DFT results

Mn6N5 (C2/m), neutral N vacancy by r²SCAN → vacancy-induced Δμ<sub>tot</sub> 1.1 μB
TaFeSi<sub>2</sub> (Pbam) by r²SCAN → largest site-resolved magnetic moment 1.01 μB, saturation magnetic polarisation J<sub>s</sub> 0.00 T, spin polarization ratio at the Fermi energy (absolute value) 0.00 %, E(lowest non-FM order) − E(FM) -5 meV per magnetic atom
HfNb<sub>3</sub>N<sub>6</sub> (P2<sub>1</sub>/m), element: N, hole: whole by r2SCAN, with a whole hole → first-inflection energy of the nitrogen K absorption edge with a full 1s core hole 396.4 eV, N K-edge first-peak energy with a full core hole 398.1 eV, absorption cross-section at the first N K-edge peak with a full core hole 1.096 Mb, energy of the strongest N K-edge peak (full core hole) 402.4 eV
(11-26)-oriented paraelectric lithium niobate surface (R-3c) by HSE06, as a correction to r2SCAN+rVV10 (remark: a learned potential puts a cut that couldn't be used 0.10 J/m² lower; the crystal distorts in a learned potential) → ionisation potential at the HSE06 level 8.19 eV, E<sub>vac</sub> − E<sub>CBM</sub> (HSE06, most stable face) 4.23 eV [expt.: LiNbO3 (R3c): electron affinity 1.5 eV]